DFT results

1. rhombohedral MoLa$_{6}$O$_{12}$ (R$\bar{3}$, No. 148), Ce at the La position: r2SCAN with HSE06 band edges (remark: further charges may be stable) unpaired electrons (charge +1) 0.00, unpaired electrons (charge 0) 1
2. rhombohedral Ag$_{3}$NSeO$_{3}$ (R3c, No. 161), S at the N position: r2SCAN with HSE06 band edges unpaired electrons (charge +1) 0.00, unpaired electrons (charge 0) 1, unpaired electrons (charge -1) 0.00
3. 3R-tungsten(IV) selenide, W self-interstitial: r2SCAN+rVV10 with HSE06 band edges (remark: further charges may be stable) unpaired electrons (charge +1) 1, unpaired electrons (charge 0) 0.00
4. C10H12La2O16 (P21/c), H vacancy, site 4e at 0.3 0.72 0.01: r2SCAN+rVV10 with HSE06 band edges unpaired electrons (charge +1) 0.00, unpaired electrons (charge 0) 1, unpaired electrons (charge -1) 0.00
5. BaWO4 (P21/c), O vacancy, site 4e at 0.22 0.73 0.55: r2SCAN with HSE06 band edges (remark: further charges may be stable) unpaired electrons (charge +2) 0.00, unpaired electrons (charge +1) 1, unpaired electrons (charge 0) 0.00
6. BiInS3 (Pnma), S on In's site: r2SCAN+rVV10 with HSE06 band edges unpaired electrons (charge +1) 0.00, unpaired electrons (charge 0) 1, unpaired electrons (charge -1) 0.00
7. cubic dipotassium telluride (K$_{2}$Te) (Fm$\bar{3}$m, No. 225), Sb at the Te position: r2SCAN+rVV10 with HSE06 band edges unpaired electrons (charge +1) 2, unpaired electrons (charge 0) 1, unpaired electrons (charge -1) 0.00
8. monoclinic gallium orthovanadate (GaVO$_{4}$) (C2/m, No. 12), Ga on the vanadium site: r2SCAN with HSE06 band edges (remark: further charges may be stable) unpaired electrons (charge 0) 2, unpaired electrons (charge -1) 1, unpaired electrons (charge -2) 0.00